Calculated properties

When SnBi [Pm-3m, cubic] is calculated with DFT (PBEsol) (remark: doubtful), the DOS near EF (about ±0.2 eV) is 0.609 states/eV per atom.
We ran DFT (PBEsol) on GeSiCSn [Pmm2, orthorhombic] (at 4.5 GPa) and found that its DOS near EF (about ±0.2 eV) is 0.249 states/eV per atom and its mean Fermi velocity ⟨vF⟩ is 8.652 10⁵ m/s.
We ran DFT (PBE) on Pd4GeSi3 [Pm, monoclinic] (-1% uniaxial strain along [100]) and found that its DOS near EF (about ±0.2 eV) is 0.264 states/eV per atom, its strain energy is 0.484 meV per atom and its uniaxial tensile stress (negative in compression) is -1.221 GPa.
We ran DFT (PBE) on Ge5Sn [I-4m2] and found that its DOS near EF (about ±0.2 eV) is 0.058 states/eV per atom.
We ran DFT (PBE) on Ga3PNSb [P3m1, trigonal] (remark: doubtful) and found that its DOS near EF (about ±0.2 eV) is 0.180 states/eV per atom.
When a sheet of Nb2Mo2S5Se3 (+1% biaxial strain in its plane) is calculated with revPBE, the DOS near EF (about ±0.2 eV) is 0.543 states/eV per atom.
When ScSbSeTe2 [R3m, rhombohedral] is calculated with PBE+D3(BJ) (remark: doubtful), the DOS near EF (about ±0.2 eV) is 0.020 states/eV per atom.
We ran optB86b-vdW on Ti2MoN3 [P-3m1, trigonal] (at 10 GPa) and found that its DOS near EF (about ±0.2 eV) is 0.488 states/eV per atom.
We ran r2SCAN meta-GGA on ZrCoSi4 [Amm2, orthorhombic] and found that its DOS near EF (about ±0.2 eV) is 0.518 states/eV per atom.
When W2MoSi6 [Fmmm] is calculated with PBE+rVV10L (remark: doubtful), the DOS near EF (about ±0.2 eV) is 0.083 states/eV per atom.
When NbWS4 [P-6m2, hexagonal] (+3% biaxial strain in the (0001) plane, other dimensions held) is calculated with GFN1-xTB (tight binding), the DOS near EF (about ±0.2 eV) is 0.797 states/eV per atom, the strain energy is 17.89 meV per atom and the mean in-plane stress σ∥ (positive = tensile) is 5.217 GPa.
When TaFeB [P-62m, hexagonal] is calculated with revPBE, the DOS near EF (about ±0.2 eV) is 0.613 states/eV per atom.
We ran DFT (PBEsol) on Ti2CuAl [Cmmm] (at 6 GPa) and found that its DOS near EF (about ±0.2 eV) is 1.000 states/eV per atom and its mean Fermi velocity ⟨vF⟩ is 3.116 10⁵ m/s.
When Sn2NbSe3Te3 [P3m1, trigonal] (on the lattice of Sn2VSe3Te3) is calculated with r2SCAN+rVV10, the DOS near EF (about ±0.2 eV) is 0.519 states/eV per atom.
When AuSbTe2 [P3m1, trigonal] is calculated with r2SCAN meta-GGA, the DOS near EF (about ±0.2 eV) is 0.300 states/eV per atom.
We ran RPBE on PbSi4CGe4 [Imm2, orthorhombic] (+1% biaxial strain in the (001) plane) (remark: doubtful) and found that its DOS near EF (about ±0.2 eV) is 0.123 states/eV per atom.